formula  case  theory  remark  result
gaseous RuHCl3⁺  doublet, rearranged, cation of: trichlorohydridoruthenium  ωB97X-D3(BJ)  a ground state's spin is unsure  distance between the ruthenium and hydrogen atoms 2.808 Å; closest Ru-Cl distance 2.130 Å
gaseous RuH2(PF3)2  name: dihydridobis(trifluorophosphine)ruthenium  ωB97X-D3(BJ)  -  distance between the central Ru atom and a coordinating H atom 1.555 Å; distance between the central Ru atom and a coordinating P atom 2.191 Å; angle between two Ru–H bonds 92 deg; H–Ru–P angle 80 deg; angle between two Ru–P bonds 152 deg
gaseous RuHCl2⁻  triplet, anion of: dichlorohydridoruthenium  ωB97X-D3(BJ)  -  distance between the ruthenium and hydrogen atoms 1.557 Å; distance between the central Ru atom and a coordinating Cl atom 2.319 Å; angle between two Ru–Cl bonds 169 deg; smallest Cl–Ru–H bond angle 92 deg; maximum Cl–Ru–H valence angle 99 deg
gaseous RuH(PF3)3  name: hydridotris(trifluorophosphine)ruthenium  ωB97X-D3(BJ)  -  distance between the ruthenium and hydrogen atoms 1.636 Å; minimum center–ligand bond length r(Ru–P) 2.154 Å; center-to-ligand d_max(Ru–P) 2.235 Å; smallest H–Ru–P bond angle 81 deg; maximum H–Ru–P valence angle 177 deg; minimum bond angle θ(P–Ru–P) 97 deg
gaseous RuHF⁻  quartet, anion of: fluorohydridoruthenium  ωB97X-D3(BJ)  -  distance between the ruthenium and hydrogen atoms 1.713 Å; distance between the ruthenium and fluorine atoms 2.002 Å; F–Ru–H angle 180 deg
gaseous RuHF4  -  PBE0-D3(BJ)  -  Ru-H internuclear separation (center-ligand) 1.555 Å; Ru-F internuclear separation (center-ligand) 1.831 Å; intrinsic atomic orbital partial charge on the central ruthenium 1.78 e; Bader charge of the central Ru atom 2.09 e
gaseous RuH2(CO)4  -  PBE0-D3(BJ)  -  Ru-H internuclear separation (center-ligand) 1.634 Å; shortest Ru–C bond distance between the central atom and a ligand 1.930 Å; maximum Ru-C distance between the central atom and its ligands 1.964 Å; intrinsic atomic orbital partial charge on the central ruthenium 0.49 e; Bader charge of the central Ru atom 0.75 e